{"formula": "OH-terminated amorphous HfO₂ (6.7 OH nm⁻²)", "case": "Hf atom (in C7H11HfN; bonded to N and 5 C, and to 3 O of the surface) of the adsorbed product of the step O-H* + O-Hf(C5H5)(NMe2)2* → (O)2Hf(C5H5)(NMe2)* + HNMe2 (earlier: HfCp(NMe2)3 binds at O-H and loses NMe2 as HNMe2), adsorbed at an areal density of 0.84/nm²", "xc": "r²SCAN ΔSCF on r²SCAN+rVV10 geometries", "remark": "not checked against measurements; one small patch, and a learned potential made the glass; the product may have lower forms; less sure for a transition metal in a compound", "Hf 4f7/2 CLS (reference: Hf coordinated to 3 N and 5 C in a free CpHf(NMe2)3 molecule) [eV]": 0.13, "initial-state part of the Hf 4f7/2 shift (relative to Hf bonded to 3 N and 5 C in gaseous HfCp(NMe2)3) [eV]": 0.82, "final-state (screening) part of the Hf 4f7/2 shift (relative to Hf bonded to 3 N and 5 C in gaseous HfCp(NMe2)3) [eV]": -0.69}